Calculated properties

Compound & Space group & Case & Method & Remark & Result \\
\hline
bare amorphous Al2O3 & - & surface Al atom (bonded to 3 O, and to O of the adsorbate; 0.1 Å below the adsorbate-free surface's top heavy atom) beside reacted acetic acid (split into C2H3O2 (on Al) and H (on O)), coverage 0.90 per nm² & r2SCAN on r2SCAN+rVV10 geometries & one small patch, and a learned potential made the glass; other products may be lower & Bader charge on Al in the ground state 2.48 e; Bader charge of Al with the core hole (hole charge included) 2.97 e \\
monoclinic HfO$_2$ & - & aluminum–zirconium complex (Al$_{Hf}$–Zr$_{Hf}$), charge -1, atom: Al with 6 O at 1.85 to 2.11 Å, part of the defect & r2SCAN & - & ground-state Bader charge of Al 2.52 e \\
cubic AlAs & - & zinc-for-aluminum substitution, charge -1, atom: Al with 4 As at 2.43 to 2.47 Å, 4.0 Å from the defect & r2SCAN & - & ground-state Bader charge of Al 2.02 e; Bader charge difference Δq of Al (defective minus pristine crystal) 0.00 e \\
clean AlN(10$\bar{1}$0) surface & - & Al atom (bonded to 2 C, and to N of the surface) of intact adsorbed AlEt3, θ = 1.08 nm⁻² & r2SCAN on r2SCAN+rVV10 geometries & partly dissociated, with a bond stretched by over 18%; at best metastable, as a reacted form is lower & Bader charge on Al in the ground state 2.30 e; Bader charge of Al with the core hole (hole charge included) 2.31 e; number of electrons gained by the adsorbate on core-hole formation from Bader analysis, which overestimates the charge transfer 0.28 \\
adsorbate-free Al(111) & - & surface Al atom (bonded to 9 Al, and to Cl of the adsorbate; 0.2 Å above the adsorbate-free surface's top heavy atom) beside reacted SiHCl3 (split into Cl2HSi (on Al) and Cl (on Al)), θ = 0.91 nm⁻² & r2SCAN on r2SCAN+rVV10 geometries & other products may be lower & Bader charge on Al in the ground state 0.34 e; Bader charge of Al with the core hole (hole charge included) -0.95 e \\
diamond-cubic Ge & Fd$\bar{3}$m & aluminum–bismuth complex (Al$_{Ge}$–Bi$_{Ge}$), at the measured lattice, charge 0, atom: Al with 3 Ge at 2.42 Å and 1 Bi at 2.68 Å, part of the defect & r2SCAN & - & ground-state Bader charge of Al 1.80 e \\
TaAl3 & I4/mmm & D022 structure & r2SCAN & - & Bader charge of Al on the site with 8 Al and 4 Ta neighbors 0.43 e \\
C-type O$_3$Sc$_2$ & - & aluminum–hydrogen complex (Al$_{Sc}$–H$_{i}$), charge +1, on the Sc site with 6 O at 2.12 Å, atom: Al with 6 O at 1.88 to 2.06 Å, part of the defect & r2SCAN & - & ground-state Bader charge of Al 2.52 e \\
Ag & Fm$\bar{3}$m & aluminum diffusion by exchange with a vacancy, occupying the Ag lattice site, associated with a missing Ag atom & r2SCAN & - & Bader charge on Al at the saddle point 1.26 e; μ(Al) at the transition state 0 μ_B; relaxation volume at the saddle point -5.0 Å³; closest Al-Ag contact in the saddle-point configuration 2.57 Å \\